DFT results

[r2SCAN+rVV10] CdKAs (P4/nmm): ΔEf = -0.56 eV/atom
[r2SCAN+rVV10] lithium yttrium borohydride (P-42m): ΔEf = -0.33 eV/atom